{"formula": "12R-lead iodide", "xc": "HSE06", "computed lowest direct bandgap [eV]": 2.94, "computed SOC-corrected band gap [eV]": 2.06, "computed min. direct gap (incl. SOC) [eV]": 2.06, "experiment": "PbI2 (P-3m1): band gap 2.55 eV, band gap 2.32 eV (298 K, direct)"}
{"formula": "ScCoPdIn", "sg": "#216", "xc": "r²SCAN + SOC", "local orbital moment on Co for spin quantisation along the c axis [μ_B]": 0.058, "local orbital moment on Pd for spin quantisation along the c axis [μ_B]": 0.010, "orbital moment per Co atom (M ∥ a) [μ_B]": 0.062, "orbital moment per Pd atom (M ∥ a) [μ_B]": 0.002}